crystal, functional, V/N [Å3/atom]
MgCu2-type SrPt₂, SevenNet-0 (machine-learned potential), 21